r2SCAN gives LaScGe (P4/nmm, #129) an average volume per atom of 26.0 Å3/atom.